Task: estimate the HSE06 result for gallium vacancy in the vicinity of the interface between a pseudomorphic Al0.5Ga0.5N layer and GaN(0001) (1.0 Å into the Al0.5Ga0.5N from interface 2, the N face, (000-1), of GaN against Al0.5Ga0.5N, at a site bonded to 4 N) (remark: one site in one model; this method missed its lab check).
Answer: Fermi contact coupling of 14N at the atom carrying the most spin, charge state -1 18.9 MHz